Computed values

crystal & system & functional & remark & result \\
\hline
SiH3(NMe2) adsorbed on a free monolayer of MoS2, with one top S in 16 missing & molecular adsorption, coverage 0.72 nm⁻² & HSE06-D3//r²SCAN+rVV10 & not checked against measurements & adsorption energy (negative if bound) -0.65 eV \\
one Cu atom on free-standing monolayer 1H-MoSe2 with O in place of one Se of the upper face & - & r²SCAN+rVV10 & not checked against measurements; the path crosses beside the opening & E$_b$(top→bottom) through the sheet, referenced to the landing site 1.80 eV; bottom-to-top penetration barrier (E$_b$) from the as-landed adsorbed state 1.80 eV \\